DFT results

Compound  Space group  System  Method  Remark  Ionization potential (IP) [eV]
hafnium(IV) sulfide (HfS$_{2}$)  -  2D slab  r2SCAN  -  6.73
BaSnS3  Pnma  (001) surface, 14.5 Å film  PBEsol  -  4.79
Ga$_{2}$AlAsSe$_{3}$  Cm  (010)-oriented surface, 5.8 Å thin film  PBEsol  doubtful: the cell's symmetry or starting geometry may have kept it from a lower structure  4.94
GaSF  P3m1  2D slab, number of layers: 1  TASK  doubtful  7.53